Calculated properties

Calculations on Co₂MoNbSi₂ (Pmn2₁, no. 31) with TM (remark: doubtful: it includes the strain energy of another functional's geometry) yield an E_mix (ref. NbCoSi and MoCoSi, both Pnma) of -5.044 meV per atom.